SnCu2SiO6 in Pmm2; HSE06 (remark: not the ground state); theoretical band gap 2.75 eV
ZnCd4Se2Te3 in Imm2; r2SCAN0; theoretical band gap 2.31 eV
Hg3Pt2Sr in P6/mmm; HSE06 (remark: without LO-TO splitting); top zone-centre optical mode 163 1/cm
Ga5InBSb7 in R3m; r²SCAN; mass per unit volume 5.583 g/cm³; average nearest-neighbor distance ⟨dNN⟩ 2.591 Å; lattice parameter a 4.296 Å; c lattice constant 74.06 Å; average distance from the B site to its 4 nearest neighbors 2.497 Å